{"compound": "Hf diffusion within the Σ5 symmetric tilt grain boundary with (310) boundary plane and [001] tilt axis in fcc Cu", "method": "GGA-PBEsol", "remark": "the same calculation in r2SCAN missed its lab check", "energy of substitutional Hf above the most favourable Hf configuration there [eV]": 0.00, "energy of the Hf–vacancy complex on Cu sites above the most stable Hf configuration there [eV]": 0.66, "excess energy of interstitial or interstitialcy Hf over the most favorable Hf state there [eV]": 0.26}
{"compound": "In-Ga-Zn oxide (amorphous, 2:1:2 metal atomic ratio)", "system": "In atom (with a share of the trapped electrons; neighbours O at 2.14, 2.15, 2.20 and 2.34 Å; nearest metal Ga at 2.69 Å; 1.87 Å from the defect) at an O vacancy with one H 3.2 Å away (charge -1; as H on metal; the missing O was bonded to 1 In, 1 Ga and 2 Zn; the metals nearest to the vacant site are Ga at 1.5 Å, In at 1.9 Å, Zn at 2.2 Å, In at 3.0 Å and In at 3.6 Å)", "method": "r²SCAN", "remark": "a learned potential made the glass; metals trap two of the electrons, and in HSE06 such forms are almost never as stable as charge +1", "change in s-orbital occupation in the atomic sphere relative to the same atom in the defect-free structure": 0.10}